First-principles data

bare W(110) surface, tetrakis(dimethylamido)hafnium adsorbed on a full inhibitor layer of (tert-butyl)(dimethylamino)dimethylsilane (bound by SiMe2(tBu)(NMe2) → SiC8H20N* + ½ H2; 2.0 per nm²), surface cell area 1.48 nm²; r²SCAN+rVV10; shortest distance from the molecule's Hf to an inhibitor's C 3.78 Å; height of the precursor's Hf above the undisturbed layer's top heavy atom 2.2 Å; net Bader charge of the adsorbed molecule 0.01 e